Within HSEsol, Cs12Pb11AlBr24Cl12 (space group Cm) (remark: the magnetic order is undecided) is found to have a net magnetic moment μ of 0.02 μB per atom.
BaAs2O6 (space group #15) was studied in r2SCAN+rVV10, where its net magnetic moment μ equals 0.00 μB per atom.
Within r2SCAN, Bi2ErO4I (space group #123) (remark: 4f moments left out) is found to have a net magnetic moment μ of 0.00 μB per atom.
PdCuS2 (space group #12) was studied in r2SCAN, where its net magnetic moment μ equals 0.00 μB per atom.
Rh5Ta2Ge (space group #55) was studied in revTPSS, where its net magnetic moment μ equals 0.00 μB per atom.
Ti2Ge (space group I4/mmm) was studied in r2SCAN+rVV10, where its net magnetic moment μ equals 0.00 μB per atom.
Ti8C3N (space group R-3m) was studied in r2SCAN, where its net magnetic moment μ equals 0.00 μB per atom.
Within HSE06+D3, PbCsBr3 (space group #62) is found to have a net magnetic moment μ of 0.00 μB per atom.
Within r2SCAN, CdAl4P4Se (space group R3m) is found to have a net magnetic moment μ of 0.00 μB per atom.
Cu7PS6 (space group P213) was studied in HSE06, where its net magnetic moment μ equals 0.00 μB per atom.
Within r2SCAN+rVV10, Fe3Sb2O4Br4 (space group #64) is found to have a net magnetic moment μ of 0.00 μB per atom.
NbZrTe4 (space group #12) was studied in r2SCAN+D4 (remark: the magnetic order is undecided), where its net magnetic moment μ equals 0.03 μB per atom.
Ga15InLa16O48 (space group #148) was studied in HSE06, where its net magnetic moment μ equals 0.00 μB per atom.
Within r2SCAN, Mg6LaGe2 (space group #164) is found to have a net magnetic moment μ of 0.00 μB per atom.
Ca2AlO3I (space group P4/nmm) was studied in r2SCAN, where its net magnetic moment μ equals 0.00 μB per atom.
Within r2SCAN, Cu2AgPSe4 (space group #121) is found to have a net magnetic moment μ of 0.00 μB per atom.